WSe$_2$(0001) [P6$_3$/mmc] on SrTiO$_3$(100) [Pm$\bar{3}$m] | r2SCAN+rVV10 | work of separation W$_{sep}$ 0.500 J m⁻² | d$_{min}$ (film–substrate) 3.01 Å | interface dipole potential step ΔV -0.233 eV
Fe$_3$Al$_2$Si$_4$(010) [Cmcm] on CoSi(110) [P2$_1$3] | r2SCAN+rVV10 | work of separation W$_{sep}$ 3.22 J m⁻² | d$_{min}$ (film–substrate) 2.23 Å | contact potential difference -0.939 eV
Pm-3m SrMg(100) on P63/mmc Ru(10-10) | r2SCAN+rVV10 | work of separation W$_{sep}$ 3.23 J m⁻² | d$_{min}$ (film–substrate) 2.53 Å | contact potential difference -1.40 eV
I4/mmm Ba2ZnN2(001) on I-42m Cu2ZnSiTe4(001) | r2SCAN+rVV10 | work of separation W$_{sep}$ 1.14 J m⁻² | d$_{min}$ (film–substrate) 1.86 Å | interface dipole potential step ΔV -2.37 eV